Simulation summary

At the WC level, Mg₂PdAl (space group P4/mmm) shows a N(E) within ~0.2 eV of E_F of 0.348 states/eV per atom and a ⟨v_F⟩ of 9.094 10⁵ m/s.